Computed values

DFT-r2SCAN run on oP10-CrB4 finished: net moment = 0.00 μB per atom
DFT-r2SCAN run on Cr5SiB2 (space group I4/mcm), (103) surface finished: work function = 4.50 eV
DFT-r2SCAN run on L10 MnGa (space group P4/mmm) finished: energy of formation = -0.24 eV per atom
r²SCAN+rVV10 run on Zn2MgTe3 (space group Imm2) finished: density = 4.99 g/cm³, energy above competing phases = 15 meV/atom, cohesive energy = 2.80 eV/atom
Meep, on r²SCAN+rVV10 run on NiSc2As (space group Amm2) finished: wire-grid extinction ratio at 193 nm = 20.9 dB, wire-grid transmittance at 193 nm = 28 %
r²SCAN+DMFT at 600 K with U = 7.5 eV and a fixed double counting run on Cr2CsSe4 (space group P2/m), u: 7.5, double counting: fixed, bands: r2scan, kelvin: 600 finished: resistivity's change with a tenth of the assumed scattering rate = 44 %, paramagnet's electronic thermal conductivity at 600 K by DMFT = 4.0 W/(m K)
DFT-r2SCAN run on Be2ZnTe3 (space group Cc) finished: electronic permittivity by r2SCAN = 7.23
isotropic Eliashberg theory in PBEsol run on Li5Ag (space group C2/m) finished: superconducting temperature by isotropic Eliashberg theory = 0.2 K
Boltzmann equation in r²SCAN+rVV10 run on InGeSe3 (space group P-31m) finished: share of the lattice thermal conductivity that is tunnelling between modes at 300 K by the Boltzmann equation in r2SCAN = 3.65 %, ratio of the best direction's lattice thermal conductivity to the worst's at 300 K by the Boltzmann equation in r2SCAN = 3.55, lattice thermal conductivity in its worst direction at 300 K by the Boltzmann equation in r2SCAN = 1.29 W/(m K), mean width of the phonons, as a share of their frequency, at 300 K by the Boltzmann equation in r2SCAN = 1.89 %, mean lattice thermal conductivity at 300 K by the Boltzmann equation in r2SCAN = 3.47 W/(m K)
r²SCAN+rVV10 run on Mg2TeS (space group R3m) finished: volume = 27.6 Å³ per atom
r²SCAN+rVV10 run on PaVO5 (space group Pbcm) finished: volume = 13.3 Å³ per atom
r²SCAN0 run on ScCuBa2O4 (space group P4/mmm) finished: calculated least direct gap = 4.53 eV, density = 5.52 g/cm³, energy above competing phases = -49 meV/atom